Calculated properties

compound & space group & system & method & remark & result \\
\hline
low quartz (silicon(IV) oxide) & - & F_i-F_i pair & r2SCAN meta-GGA & F_i can rearrange into a lower defect & pairing energy for (F_i-F_i) (q = -2) formed from F_i (q = -1) + F_i (q = -1) (energy cost of separating the pair) -0.34 eV \\
wurtzite zinc monoxide & P63mc & Zn_i-S_O pair & HSE06 hybrid DFT & the host may rearrange around S_O(+2) & pairing energy for Fermi level at the valence band maximum (energy cost of separating the pair) 0.07 eV \\
HfZrO4 & Pc & Sr on Hf's site next to Sr on Hf's site, an ordered alloy & HSE06 hybrid DFT & the host may rearrange around Sr_Hf–Sr_Hf(0) & pairing energy for (Sr_Hf-Sr_Hf) (q = 0) formed from Sr_Hf (q = 0) + Sr_Hf (q = 0) (energy cost of separating the pair) 0.72 eV \\
BN & F-43m & C on N's site next to Si on B's site & PBE0 & - & pairing energy for (C_N-Si_B) (q = +1) formed from C_N (q = 0) + Si_B (q = +1) (energy cost of separating the pair) 0.05 eV; pairing energy for (C_N-Si_B) (q = 0) formed from C_N (q = -1) + Si_B (q = +1) (energy cost of separating the pair) 1.04 eV \\
beta-Si3N4 & P63/m & B on Si's site next to C on N's site & HSE06 hybrid DFT & - & pairing energy for Fermi level at the valence band maximum (energy cost of separating the pair) 1.36 eV; pairing energy for Fermi level in the middle of the gap (energy cost of separating the pair) -0.52 eV; pairing energy for Fermi level at the conduction band minimum (energy cost of separating the pair) -0.76 eV; pairing energy for neutral pair from neutral constituents (energy cost of separating the pair) 1.18 eV \\
4H-SiC & P63mc & O on C's site next to Sc on Si's site & r2SCAN meta-GGA & - & pairing energy for (O_C-Sc_Si) (q = +1) formed from O_C (q = +2) + Sc_Si (q = -1) (energy cost of separating the pair) 2.49 eV; pairing energy for (O_C-Sc_Si) (q = 0) formed from O_C (q = +1) + Sc_Si (q = -1) (energy cost of separating the pair) 2.12 eV; pairing energy for (O_C-Sc_Si) (q = -1) formed from O_C (q = 0) + Sc_Si (q = -1) (energy cost of separating the pair) 1.81 eV \\
rutile tin(IV) oxide & P42/mnm & In_Sn-Ga_Sn pair & HSE06 hybrid DFT & the host may rearrange around Ga_Sn–In_Sn(0) & pairing energy for Fermi level at the valence band maximum (energy cost of separating the pair) 0.18 eV; pairing energy for neutral pair from neutral constituents (energy cost of separating the pair) 0.80 eV \\
β-gallia & C2/m & S_O-Be_Ga pair & HSE06 hybrid DFT & S_O(+4) may not be converged; the host may rearrange around S_O(+4) & pairing energy for Fermi level at the host's own trapped hole's level (energy cost of separating the pair) 1.45 eV \\
monoclinic HfO2 & P21/c & Al on Hf's site next to a vacancy of O & HSE06 hybrid DFT & - & pairing energy for Fermi level in the middle of the gap (energy cost of separating the pair) 1.26 eV; pairing energy for Fermi level at the conduction band minimum (energy cost of separating the pair) -0.26 eV; pairing energy for neutral pair from neutral constituents (energy cost of separating the pair) 3.79 eV \\
indium gallium zinc oxide & P2/m & N_O-F_O pair, chemically ordered alloy & HSE06 hybrid DFT & - & pairing energy for Fermi level in the middle of the gap (energy cost of separating the pair) 0.04 eV; pairing energy for Fermi level at the conduction band minimum (energy cost of separating the pair) 0.62 eV; pairing energy for neutral pair from neutral constituents (energy cost of separating the pair) 1.48 eV \\
wurtzite gallium mononitride & P63mc & Mg_Ga-Be_Ga pair & r2SCAN meta-GGA & - & pairing energy for (Be_Ga-Mg_Ga) (q = -1) formed from Be_Ga (q = 0) + Mg_Ga (q = -1) (energy cost of separating the pair) 0.20 eV; pairing energy for (Be_Ga-Mg_Ga) (q = -2) formed from Be_Ga (q = -1) + Mg_Ga (q = -1) (energy cost of separating the pair) -0.44 eV \\
alpha-aluminium oxide & - & Cu_i-Ga_Al pair & HSE06 hybrid DFT & - & pairing energy for Fermi level at the valence band maximum (energy cost of separating the pair) -0.03 eV; pairing energy for Fermi level in the middle of the gap (energy cost of separating the pair) 0.07 eV; pairing energy for neutral pair from neutral constituents (energy cost of separating the pair) 1.23 eV \\
monoclinic zirconium oxide & P21/c & Si_Zr-Mg_Zr pair & HSE06 hybrid DFT & the host may rearrange around Mg_Zr–Si_Zr(0) & pairing energy for neutral pair from neutral constituents (energy cost of separating the pair) 1.02 eV \\
hafnium(IV) silicate & I41/amd & Si_Hf-Si_Hf pair & HSE06 hybrid DFT & - & pairing energy for Fermi level in the middle of the gap (energy cost of separating the pair) 0.98 eV; pairing energy for neutral pair from neutral constituents (energy cost of separating the pair) 0.98 eV \\
B1 magnesium monoxide & - & H_i-V_O pair & r2SCAN meta-GGA & - & pairing energy for (V_O-H_i) (q = +3) formed from V_O (q = +2) + H_i (q = +1) (energy cost of separating the pair) -0.76 eV \\
elemental silicon-I & - & V_Si-Sb_Si pair & r2SCAN meta-GGA & the host may rearrange around v_Si(-2) & pairing energy for (Sb_Si-V_Si) (q = -1) formed from Sb_Si (q = +1) + V_Si (q = -2) (energy cost of separating the pair) 1.72 eV \\
rutile GeO2 & P42/mnm & N on O's site next to interstitial H & PBE0 & - & pairing energy for (N_O-H_i) (q = +1) formed from N_O (q = 0) + H_i (q = +1) (energy cost of separating the pair) 0.08 eV; pairing energy for (N_O-H_i) (q = 0) formed from N_O (q = -1) + H_i (q = +1) (energy cost of separating the pair) 1.93 eV \\
zinc-blende gallium monophosphide & F-43m & Te_P-O_P pair & HSE06 hybrid DFT & the host may rearrange around O_P–Te_P(0) & pairing energy for Fermi level in the middle of the gap (energy cost of separating the pair) 0.41 eV; pairing energy for Fermi level at the conduction band minimum (energy cost of separating the pair) 1.03 eV; pairing energy for neutral pair from neutral constituents (energy cost of separating the pair) 1.79 eV \\